Simulation summary

Compound, Symmetry, Case, Functional, Result
Ta3CrSe8, -, "Cl on the Se site (ClSe) (site 3 of 4) in a sheet, 1 out of 24", LDA, unit-cell parameter a 3.405 angstrom; b lattice parameter 11.61 angstrom; out-of-plane distance between the outermost atoms 3.412 angstrom; mean distance between the dopant and its 3 nearest neighbours 2.621 angstrom; relative change in area per atom 0.465 %
CaAl2Si2, -, "(11-20) film, about 8 Å thick, with Y for the outermost Ca", PBE, work function Φ 3.92 eV
InGaNAs, P3m1, "(11-20) surface, 3.8 Å film", PBE, mean nearest-neighbour distance 2.051 angstrom; slab thickness between the outermost nuclei 2.982 angstrom; separation of the closest pair of atoms 1.848 angstrom
Hf2TiS3Se3, Cm, "sheet, 1 layer", rev-vdW-DF2, formation energy per atom -1.38 eV per atom